Calculated properties

Calculations on wurtzite AlN alloyed with Li and Ta at 16.7% and 16.7% of the cation sites, respectively (cell and ions relaxed to zero stress, single Al32Li8Ta8N48 SQS cell) with r²SCAN+rVV10 yield a static permittivity perpendicular to c (at fixed strain) of 10.29 and a static permittivity along c (at fixed strain) of 21.54.

Calculations on wurtzite AlN with Ca on 16.7% of the cation sites and Si on 16.7% of the cation sites ((0001) film at -3% biaxial strain, one quasi-random Al32Ca8Si8N48 cell) with DFT (PBEsol) (remark: not checked against measurements) yield a static permittivity perpendicular to c (at fixed strain) of 9.28 and a static permittivity along c (at fixed strain) of 11.34.

Calculations on wurtzite GaN alloyed with Li and Ta at 8.33% and 8.33% of the cation sites, respectively (cell and ions relaxed to zero stress, single Ga40Li4Ta4N48 SQS cell) with DFT (r2SCAN) (remark: not checked against measurements) yield a static permittivity perpendicular to c (at fixed strain) of 10.79 and a static permittivity along c (at fixed strain) of 15.10.

Calculations on Y-doped wurtzite Al0.75Sc0.25N with Y on 16.7% of cation sites ((0001)-oriented film at -1% biaxial strain, single Al28Sc12Y8N48 special quasirandom structure) with DFT (LDA) (remark: not checked against measurements) yield a static permittivity perpendicular to c (at fixed strain) of 10.61 and a static permittivity along c (at fixed strain) of 14.42.

Calculations on Y-doped wurtzite GaN with Y on 8.33% of cation sites ((0001)-oriented film at -2% biaxial strain, single Ga44Y4N48 special quasirandom structure) with DFT (LDA) (remark: not checked against measurements) yield a static permittivity perpendicular to c (at fixed strain) of 9.90 and a static permittivity along c (at fixed strain) of 11.29.

Calculations on wurtzite GaN alloyed with Li and Si at 12.5% and 25% of the cation sites, respectively (cell and ions relaxed to zero stress, single Ga30Si12Li6N48 SQS cell) with hybrid DFT (HSE06) (remark: not checked against measurements) yield a static permittivity perpendicular to c (at fixed strain) of 9.34 and a static permittivity along c (at fixed strain) of 10.32.

With DFT (LDA), we obtain for Ga-doped wurtzite Al0.83Sc0.17N with Ga on 8.33% of cation sites (cell and ions relaxed to zero stress, single Al36Sc8Ga4N48 SQS cell) a static permittivity perpendicular to c (at fixed strain) of 9.10 and a static permittivity along c (at fixed strain) of 11.41.

With DFT (PBEsol), we obtain for wurtzite Ga0.75Sc0.25N with In on 12.5% of the cation sites (stress-free, one quasi-random Ga30Sc12In6N48 cell) (remark: not checked against measurements) a static permittivity perpendicular to c (at fixed strain) of 11.27 and a static permittivity along c (at fixed strain) of 13.53.

With DFT (LDA), we obtain for wurtzite AlN with Gd on 4.17% of the cation sites (stress-free, one quasi-random Al46Gd2N48 cell) a static permittivity perpendicular to c (at fixed strain) of 8.49 and a static permittivity along c (at fixed strain) of 10.07.

With DFT (PBEsol), we obtain for wurtzite Al0.67Sc0.33N with In on 8.33% of the cation sites (stress-free, one quasi-random Al28Sc16In4N48 cell) a static permittivity perpendicular to c (at fixed strain) of 10.29 and a static permittivity along c (at fixed strain) of 13.90.

Calculations on wurtzite AlN alloyed with Ca and Zr at 8.33% and 8.33% of the cation sites, respectively ((0001)-oriented film at +2% biaxial strain, single Al40Ca4Zr4N48 special quasirandom structure) with DFT (LDA) (remark: not checked against measurements) yield a static permittivity perpendicular to c (at fixed strain) of 9.69 and a static permittivity along c (at fixed strain) of 12.69.

Calculations on wurtzite AlN with 8.33% In on the cation sublattice, the In atoms occupying only every other basal plane (σ = 0, Al44In4N48 supercell) with DFT (LDA) yield a static permittivity perpendicular to c (at fixed strain) of 8.39 and a static permittivity along c (at fixed strain) of 9.79.

Calculations on Y-doped wurtzite Al0.67Sc0.33N with Y on 16.7% of cation sites ((0001)-oriented film at -2% biaxial strain, single Al24Sc16Y8N48 special quasirandom structure) with DFT (PBEsol) (remark: not checked against measurements) yield a static permittivity perpendicular to c (at fixed strain) of 11.07 and a static permittivity along c (at fixed strain) of 15.01.

Calculations on Mg-doped wurtzite ZnO with Mg on 8.33% of cation sites (cell and ions relaxed to zero stress, single Zn44Mg4O48 SQS cell) with DFT (PBEsol) (remark: not checked against measurements) yield a static permittivity perpendicular to c (at fixed strain) of 9.37 and a static permittivity along c (at fixed strain) of 10.28.

With DFT (PBEsol), we obtain for wurtzite AlN with Sc on 50% of the cation sites, with the dopants filling whole columns along c (stress-free, Al24Sc24N48 cell) a static permittivity perpendicular to c (at fixed strain) of 10.97 and a static permittivity along c (at fixed strain) of 21.92.

Calculations on wurtzite AlN alloyed with Mg and Zr at 8.33% and 8.33% of the cation sites, respectively ((0001)-oriented film at -2% biaxial strain, single Al40Mg4Zr4N48 special quasirandom structure) with DFT (LDA) (remark: not checked against measurements) yield a static permittivity perpendicular to c (at fixed strain) of 8.76 and a static permittivity along c (at fixed strain) of 11.02.

With DFT (PBEsol), we obtain for hexagonal wurtzite Al0.75Sc0.25N having Ca on 6.25% of its cation sites and compensating vacancies on 2.08% of its N sites (cell and ions relaxed to zero stress, single Al33Sc12Ca3N47 SQS cell) a static permittivity perpendicular to c (at fixed strain) of 10.37 and a static permittivity along c (at fixed strain) of 15.28.

Calculations on wurtzite Al0.67Sc0.33N alloyed with Mg and Ti at 4.17% and 4.17% of the cation sites, respectively (cell and ions relaxed to zero stress, single Al28Sc16Ti2Mg2N48 SQS cell) with DFT (PBEsol) yield a static permittivity perpendicular to c (at fixed strain) of 10.33 and a static permittivity along c (at fixed strain) of 15.02.

With r²SCAN+rVV10, we obtain for wurtzite Al0.75Sc0.25N with Si on 2.08% of the cation sites and C on 2.08% of the anion sites (stress-free, one quasi-random Al35Sc12SiCN47 cell) a static permittivity perpendicular to c (at fixed strain) of 9.15 and a static permittivity along c (at fixed strain) of 12.24.

With DFT (r2SCAN), we obtain for wz-Al0.67Sc0.33N with Ti and compensating vacancies on 6.25% and 2.08% of the cation lattice sites, respectively (cell and ions relaxed to zero stress, single Al28Sc16Ti3N48 SQS cell) a static permittivity perpendicular to c (at fixed strain) of 10.16 and a static permittivity along c (at fixed strain) of 17.63.

With r²SCAN+rVV10, we obtain for wurtzite AlN with Mg on 25% of the cation sites and V on 12.5% of the cation sites (stress-free, one quasi-random Al30Mg12V6N48 cell) (remark: the gap is narrow, which makes responses unsure) a static permittivity perpendicular to c (at fixed strain) of 10.02 and a static permittivity along c (at fixed strain) of 12.76.

With DFT (PBEsol), we obtain for O-doped wurtzite AlN with O on 6.25% of anion sites and charge-compensating vacancies on 2.08% of cation sites (epitaxial (0001) film, in-plane biaxial strain of 0%, Al47N45O3 supercell) (remark: not checked against measurements) a static permittivity perpendicular to c (at fixed strain) of 8.04 and a static permittivity along c (at fixed strain) of 9.89.

With r²SCAN+rVV10, we obtain for In-doped wurtzite GaN with In on 8.33% of cation sites ((0001)-oriented film at -1% biaxial strain, single Ga44In4N48 special quasirandom structure) (remark: not checked against measurements) a static permittivity perpendicular to c (at fixed strain) of 9.55 and a static permittivity along c (at fixed strain) of 10.74.

With r²SCAN+rVV10, we obtain for Lu-doped wurtzite Al0.83Sc0.17N with Lu on 4.17% of cation sites (cell and ions relaxed to zero stress, single Al38Sc8Lu2N48 SQS cell) a static permittivity perpendicular to c (at fixed strain) of 8.84 and a static permittivity along c (at fixed strain) of 11.13.